r²SCAN+rVV10 predicts that FrLuO2 [#61] has an E_form of -2.9 eV per atom.